Computed values

Formula & Space group & Case & Method & Remark & Result \\
\hline
diamond-cubic Ge & Fd-3m & Mn on Ge's site, net spin 3 μB at charge 0 and 4 μB at charge -1 & r2SCAN & may be a broken-symmetry spin state; depends on the cell's size; the carrier changes its orbital on the way; such barriers missed their lab check, and real ones can be far lower & activation barrier for capture of an electron at charge 0, Marcus model 0.46 eV; non-radiative hole-capture barrier by Marcus theory, starting from charge state -1 0.19 eV \\
beta-N$_4$Si$_3$ & - & V$_\text{N}$, on the N site with 3 Si neighbours at a mean 1.73 Å, net spin 0 μB at charge +1 and 1 μB at charge 0 & r2SCAN & the carrier changes its orbital on the way; such barriers missed their lab check, and real ones can be far lower & activation barrier for capture of an electron at charge +1, Marcus model 0.72 eV; classical hole capture barrier at charge 0 from the configuration coordinate diagram 0.58 eV; non-radiative hole-capture barrier by Marcus theory, starting from charge state 0 0.33 eV \\
corundum (Al$_2$O$_3$) & - & Cr$_\text{Al}$, net spin 1 μB at charge +2 and 2 μB at charge +1 & r2SCAN & from an extrapolated curve; such barriers missed their lab check, and real ones can be far lower & non-radiative hole-capture barrier by Marcus theory, starting from charge state +1 0.22 eV \\
diamond cubic Si & Fd$\bar{3}$m, No. 227 & Y$_\text{i}$, net spin 0 μB at charge +3 and 1 μB at charge +2 & r2SCAN & such barriers missed their lab check, and real ones can be far lower & activation barrier for capture of an electron at charge +3, Marcus model 2.12 eV; classical hole capture barrier at charge +2 from the configuration coordinate diagram 0.01 eV; non-radiative hole-capture barrier by Marcus theory, starting from charge state +2 0.01 eV \\
Si2N2O & Cmc21 & Al on Si's site, net spin 1 μB at charge 0 and 0 μB at charge -1 & HISS & the carrier changes its orbital on the way; such barriers missed their lab check, and real ones can be far lower & non-radiative hole-capture barrier by Marcus theory, starting from charge state -1 0.00 eV \\
baddeleyite-type HfO$_2$ & - & Cr$_\text{Hf}$, net spin 3 μB at charge -1 and 4 μB at charge -2 & DD-r2SCAN & one vibration describes it poorly; the host also self-traps holes; such barriers missed their lab check, and real ones can be far lower & non-radiative hole-capture barrier by Marcus theory, starting from charge state -2 1.48 eV \\
HfO$_4$Zr & Pc, No. 7 & Mg$_\text{Hf}$, net spin 1 μB at charge +1 and 0 μB at charge 0, in a metastable form at charge 0 & DD-r2SCAN & the same atoms are lower as another defect; from an extrapolated curve; such barriers missed their lab check, and real ones can be far lower & activation barrier for capture of an electron at charge +1, Marcus model 2.22 eV \\
α-quartz SiO2 & P3221 & interstitial H next to interstitial O, net spin 1 μB at charge 0 and 0 μB at charge -1, in a metastable form at charge 0 & DD-r2SCAN & other motions may carry the capture; one vibration describes it poorly; such barriers missed their lab check, and real ones can be far lower & activation barrier for capture of an electron at charge 0, Marcus model 0.90 eV \\
B1 MgO & - & P$_\text{O}$, net spin 0 μB at charge +3 and 1 μB at charge +2 & HSE06 & it has rearranged away from the named sites; a lower electronic state was found; one charge is never the lowest (negative U); the carrier changes its orbital on the way; one vibration describes it poorly; such barriers missed their lab check, and real ones can be far lower & activation barrier for capture of an electron at charge +3, Marcus model 0.11 eV; classical hole capture barrier at charge +2 from the configuration coordinate diagram 0.10 eV; non-radiative hole-capture barrier by Marcus theory, starting from charge state +2 0.02 eV \\
wurtzite GaN & P6$_3$mc, No. 186 & Au$_\text{i}$, net spin 0 μB at charge +1 and 1 μB at charge 0, in a metastable form at charge +1 & HISS & from an extrapolated curve; such barriers missed their lab check, and real ones can be far lower & activation barrier for capture of an electron at charge +1, Marcus model 0.05 eV; non-radiative hole-capture barrier by Marcus theory, starting from charge state 0 1.12 eV \\
zinc blende GeSi & - & Hg$_\text{Si}$, an ordered alloy, net spin 2 μB at charge 0 and 1 μB at charge -1 & DD-r2SCAN & the spin is unsure; such barriers missed their lab check, and real ones can be far lower & activation barrier for capture of an electron at charge 0, Marcus model 1.33 eV; non-radiative hole-capture barrier by Marcus theory, starting from charge state -1 0.18 eV \\
4H-CSi & P6$_3$mc, No. 186 & Rh$_\text{i}$, net spin 0 μB at charge +3 and 1 μB at charge +2 & r2SCAN & such barriers missed their lab check, and real ones can be far lower & activation barrier for capture of an electron at charge +3, Marcus model 2.49 eV; classical hole capture barrier at charge +2 from the configuration coordinate diagram 0.00 eV; non-radiative hole-capture barrier by Marcus theory, starting from charge state +2 0.00 eV \\
cubic In$_2$O$_3$ & - & V$_\text{In}$, on the In site with 6 O neighbours at a mean 2.18 Å, net spin 1 μB at charge -2 and 0 μB at charge -3, in a metastable form at charge -2 & HISS & one charge is never the lowest (negative U); the host also self-traps holes; such barriers missed their lab check, and real ones can be far lower & non-radiative hole-capture barrier by Marcus theory, starting from charge state -3 0.19 eV \\
monoclinic ZrO2 & P21/c & Co on Zr's site, net spin 4 μB at charge -1 and 3 μB at charge -2 & HISS & the host also self-traps holes; such barriers missed their lab check, and real ones can be far lower & non-radiative hole-capture barrier by Marcus theory, starting from charge state -2 0.34 eV \\
zinc blende AsGa & - & V$_\text{As}$-Si$_\text{Ga}$ associate, net spin 0 μB at charge 0 and 1 μB at charge -1 & r2SCAN & the same atoms are lower as another defect; other motions may carry the capture; one vibration describes it poorly; such barriers missed their lab check, and real ones can be far lower & non-radiative hole-capture barrier by Marcus theory, starting from charge state -1 0.15 eV \\